Calculated properties

the reactant complex of the gas-phase reaction Mo(N(CH3)2)4 + cyclo[OSiH2OSiH2] → Mo(OSiH2OSiH2N(CH3)2)(N(CH3)2)3 (singlet; second reactant: a molecular model of a siloxane ring of two Si; surface modeled: silica) was studied in ωB97X-V, where its Si-N distance (bond that the reaction forms) equals 1.92 Å and its Si-N Mayer bond order (bond that the reaction forms) equals 0.62.
Within r²SCAN, the orthorhombic titanium disilicide (011) surface (space group Cmcm) (C49 structure, axes a < c < b, 15.5 Å slab, relaxed in the 1×1 cell, a corrugated cut whose sides interlock by 0.40 Å, with Si outermost on both sides, for the Si atom 1.08 Å below the outermost atom) is found to have an outward displacement from the bulk site of -0.02 Å, a lateral displacement from the bulk site of 0.02 Å, a Bader charge of -0.47 e and a shortest Si-Si distance of 2.452 Å.